ScVF6 in Fm-3m, neutral point defect Vac_V, 32-atom cell by DFT-HSE06 => net spin magnetic moment per cell 3 μ_B, maximum local spin moment 0.963 μ_B